DFT results

Formula & Symmetry & Method & Shear modulus [GPa] & Young's modulus (Y) [GPa] \\
\hline
PtHfLa & P4/nmm & r2SCAN & 26 & 71 \\